PtNi₂Ga (space group I4̄m2, no. 119), Ga_Pt[0] center, cell size N_atoms = 32 | MS-PBEl | density of states within about 0.4 eV of the Fermi level 0.956 states/eV per atom
SrCaSn6 (space group R-3m) | N12 | density of states within about 0.4 eV of the Fermi level 0.455 states/eV per atom
TiFe₄Au (space group F4̄3m, no. 216), Va_Ti[0] center, cell size N_atoms = 24 | TASK (remark: doubtful) | density of states within about 0.4 eV of the Fermi level 0.559 states/eV per atom | spin polarisation near the Fermi level -65.37 % | net spin moment of the cell 38.23 μB | largest spin moment on one atom 2.725 μB
YWO₄ (space group C2/c, no. 15), Va_O[0] center (3-fold site), cell size N_atoms = 24 | OFR2 (remark: doubtful: the average over energy may be far from the value at the Fermi level itself, and can even change the other way) | density of states within about 0.4 eV of the Fermi level 0.252 states/eV per atom
Sc₂Rh₃Sn₂ (space group R3m, no. 160) | WC | density of states within about 0.4 eV of the Fermi level 0.441 states/eV per atom
Sc₄Pd₂HgIn (space group C2/m, no. 12) | DFT-r2SCAN | density of states within about 0.4 eV of the Fermi level 0.719 states/eV per atom
ZnMnAsO (space group P4/nmm, no. 129), Oᵢ[0] center, cell size N_atoms = 32 | r2SCAN+rVV10 | density of states within about 0.4 eV of the Fermi level 0.324 states/eV per atom | spin polarisation near the Fermi level 9.35 % | largest spin moment on one atom 4.119 μB
PdCuIn₄ (space group P4/mmm, no. 123) | HSE12s (remark: doubtful) | density of states within about 0.4 eV of the Fermi level 0.317 states/eV per atom
Fe4Pt3Ni7 (space group P4/mmm), Li substituting for Ni (site 4 of 4), 14.3% Li | DFT-HSE06 | density of states within about 0.4 eV of the Fermi level 0.380 states/eV per atom | spin polarisation near the Fermi level -36.61 % | net spin moment of the cell 19.45 μB | largest spin moment on one atom 3.414 μB
SrPd₃Au₂ (space group P6/mmm, no. 191) | r2SCAN+SOC | density of states within about 0.4 eV of the Fermi level 0.543 states/eV per atom
ordered Ge₁.₇₅Si₀.₂₅C (space group P3m1, no. 156), Va_C[0] center (site 4 of 4), cell size N_atoms = 36 | DFT (LDA) | density of states within about 0.4 eV of the Fermi level 0.223 states/eV per atom
Nb11ReAl4 (space group Immm), close pair | DFT-HSE06 | density of states within about 0.4 eV of the Fermi level 0.868 states/eV per atom
Sc4Ge2N (space group I4/mmm), C substituting for N, 1 in 5 | optB88-vdW | density of states within about 0.4 eV of the Fermi level 0.626 states/eV per atom
Sc₂IrPd₃Si₄ (space group P4̄m2, no. 115), Va_Ir[0] center, cell size N_atoms = 40 | rMS-RPBEl | density of states within about 0.4 eV of the Fermi level 0.433 states/eV per atom
In₃AlN₃As (space group P3m1, no. 156) | r2SCAN+SOC | density of states within about 0.4 eV of the Fermi level 0.063 states/eV per atom
Zr₂Ir₃PtSi₄ (space group P4̄m2, no. 115), Zrᵢ[0] center, cell size N_atoms = 30 | DFT-HSE06 | density of states within about 0.4 eV of the Fermi level 0.262 states/eV per atom